Computed values

Q: What does DFT (r2SCAN) give for HZO in P21/c, #14?
A: The bulk modulus B_0 is 220 GPa.

Q: What does DFT (r2SCAN) give for the potassium sodium calcium chloride K3NaCaCl6 in R-3c, #167?
A: The net magnetization is 0.00 μB per atom.

Task: estimate the DFT (r2SCAN) result for the W-Pt-Ag compound WPtAg in R-3m, #166.
Answer: volumetric mass density 16.78 g cm⁻³, E_hull (compound itself excluded from the hull) 181 meV per atom, cohesive energy E_c 5.50 eV atom⁻¹ and N(E_F) 0.61 per eV per atom

Task: estimate the hybrid DFT (HSE06) result for the copper niobium fluoride CuNbF8 in P-1, #2.
Answer: computed bandgap energy 3.84 eV

Task: estimate the DFT (r2SCAN) result for the (11-1) surface of YWO4 in P2/c.
Answer: E_vac − E_VBM 3.95 eV

Task: estimate the hybrid DFT (HSE06) result for Ti2WO7 in P21/m.
Answer: computed smallest valence-to-conduction band separation at the same k-point 3.59 eV and computed E_g (with SOC) 2.96 eV

Q: What does DFT (r2SCAN) give for Ni26Rh2Pd6Pt43Zn in P3?
A: The volumetric mass density is 16.45 g cm⁻³, the E_hull (compound itself excluded from the hull) is 7 meV per atom, the cohesive energy E_c is 5.28 eV atom⁻¹ and the N(E_F) is 0.49 per eV per atom.

Task: estimate the DFT (r2SCAN) result for Os4GeSi3 in R-3m, #166.
Answer: bulk modulus B_0 303 GPa